Simulation summary

Q: What does HSE06 give for a hydrogen–vacancy defect pair (H$_\text{i}$–Va$_\text{Zn}$) in indium gallium zinc oxide (P2/m) (Ga and Zn ordered in rows, charge 0, spin 1/2, about C1 symmetry, nucleus: Ga with 5 O at 1.87 to 2.11 Å, 1.89 Å from the atom with the most spin) (remark: this charge is never the stable one; the isotropic part lacks core polarization)?
A: The A$_{iso}$(⁶⁹Ga) is -93.8 MHz and the dipolar hyperfine coupling T(⁶⁹Ga) (A∥ = A$_{iso}$ + 2T) is -0.92 MHz.

Task: estimate the HSE06 result for a vacancy of Ga in β-Ga2O3 (C2/m) (charge -1, spin 1, on the Ga site with 4 O at a mean 1.84 Å, about C2h symmetry, nucleus: Ga with 4 O at 1.82 to 1.86 Å, 4.28 Å from the atom with the most spin, mean of 2 alike) (remark: the isotropic part lacks core polarization).
Answer: A$_{iso}$(⁶⁹Ga) -2.04 MHz and dipolar hyperfine coupling T(⁶⁹Ga) (A∥ = A$_{iso}$ + 2T) 0.18 MHz

Q: What does PBEsol on HSE06 geometries give for an antimony atom occupying a nitrogen lattice site (Sb$_\text{N}$) in hexagonal gallium mononitride (charge +2, spin 1, about C1 symmetry, nucleus: Ga with 3 N at 1.89 to 1.90 Å and 1 Sb at 2.51 Å, 2.51 Å from the atom with the most spin) (remark: the ground state is unsure; the isotropic part lacks core polarization)?
A: The A$_{iso}$(⁶⁹Ga) is -26.3 MHz and the dipolar hyperfine coupling T(⁶⁹Ga) (A∥ = A$_{iso}$ + 2T) is 16.7 MHz.

Q: What does PBEsol on HSE06 geometries give for a vacant gallium site (Va$_\text{Ga}$) in zinc-blende gallium monophosphide (charge 0, spin 3/2, about Td symmetry, nucleus: Ga with 4 P at 2.36 Å, 5.95 Å from the atom with the most spin, mean of 12 alike) (remark: the isotropic part lacks core polarization)?
A: The A$_{iso}$(⁶⁹Ga) is -0.54 MHz and the dipolar hyperfine coupling T(⁶⁹Ga) (A∥ = A$_{iso}$ + 2T) is 0.15 MHz.